Simulation summary

Calculations on a threefold-coordinated Si defect (bonded to three Si) to which S is added, near the interface of HfO2 on (001)-oriented Si (depth 0.6 Å in the Si, upper (001) face against HfO2, interface 1) with DFT-HSE06 (remark: one site in one model; the site was built around H, so may be tight; a lower structure may be missing; the passivant also bonds to other atoms; the defect moves or rebonds away from this site; not checked against measurements) yield a binding energy (positive if bound) relative to a free S atom (charge 0 before and after) of 3.89 eV, a binding energy (positive if bound) relative to a free S atom (Fermi level at mid-gap of Si) of 3.89 eV and a binding energy (positive if bound) relative to a free S atom (Fermi level at the CBM of Si) of 3.62 eV.
Calculations on a Si dangling bond (backed by three Si, a model of the Pb1 centre) with added S near the interface of Si4O5N2 on Si(001) (1.1 Å deep in Si, measured from interface 2) with HISS (remark: one site in one model; the site was built around H, so may be tight; a lower structure may be missing; the passivant also bonds to other atoms; not checked against measurements) yield a binding energy (positive if bound) relative to a free S atom (charge +1 before and after) of 2.90 eV, a binding energy (positive if bound) relative to a free S atom (charge 0 before and after) of 2.38 eV, a binding energy (positive if bound) relative to a free S atom (charge -1 before and after) of 2.81 eV, a binding energy (positive if bound) relative to a free S atom (Fermi level at the VBM of Si) of 2.90 eV, a binding energy (positive if bound) relative to a free S atom (Fermi level at mid-gap of Si) of 2.42 eV and a binding energy (positive if bound) relative to a free S atom (Fermi level at the CBM of Si) of 2.74 eV.
Calculations on a dangling Si bond with mixed Si2O back-bonding and added S, near the interface of HfO2/SiO2 on Si(001) (depth 0.6 Å in the Si, upper (001) face against SiO2, interface 1) with DFT-r2SCAN (remark: one site in one model; the site was built around H, so may be tight; a lower structure may be missing; the passivant also bonds to other atoms; a nearby site is lower; a lower state of another sort isn't counted; not checked against measurements) yield a binding energy (positive if bound) relative to a free S atom (charge +1 before and after) of 2.86 eV.
Calculations on V_O with added S near the a-La2O3/a-SiO2 interface (0.5 Å from interface 1 on the amorphous La2O3 side) with HISS (remark: one site in one model; a nearby site is lower; a lower state of another sort isn't counted; a lower structure may be missing; includes a wider rearrangement of the stack; not checked against measurements) yield a binding energy (positive if bound) relative to a free S atom (charge +2 before and after) of 5.21 eV and a binding energy (positive if bound) relative to a free S atom (Fermi level at the VBM of amorphous La2O3) of 5.21 eV.